Computed values

InP:Si (F-43m, N_Si = 3.1×10²⁰ cm⁻³, 1.56% of In sites), ordered neutral dopants, r2SCAN+rVV10 lattice parameters of the pristine host, spin-orbit coupling neglected / TASK on r2SCAN geometries (remark: the same calculation in HSE06 missed its lab check; the band is ill-defined at some k-points; the sampled k-points may miss some valleys) / optical effective mass of the electrons: 0.294 m_e / unscreened plasma energy: 1.20 eV
Si3N4(0001) (β phase) covered by NH2 at 6.0 per nm² and NH at 6.0 per nm², etch step (*N)2(*NH)SiF + HF(g) → (*N)(*NH)SiF2 + *NH (HF breaking the Si-N back bond (to *N), with a neighbouring group of the surface as the proton's relay), in-plane supercell area: 1.50 nm2 / ωB97M-V//r2SCAN+rVV10 (remark: not checked against measurements) / adsorption energy before reaction (negative if bound): -0.66 eV / reaction energy (from the separated reactants to the product): 0.09 eV / reaction energy (from the separated reactants to the product, at the best site found): -0.24 eV
clean Ru(0001), MoCl5 adsorbed, 1.01 nm² periodic slab model / r2SCAN+rVV10 / molecular adsorption energy (negative if bound): -5.96 eV
gas-phase reaction GaCl3(NMe3) → GaCl3 + NMe3 / a collision-limit estimate on CCSD(T)//PBE0-D3(BJ) (remark: not checked against measurements) / log10 of an upper bound on the high-pressure rate constant in s⁻¹ (200 °C): 0.4 / log10 of an upper bound on the high-pressure rate constant in s⁻¹ (300 °C): 3.6 / log10 of an upper bound on the high-pressure rate constant in s⁻¹ (400 °C): 5.8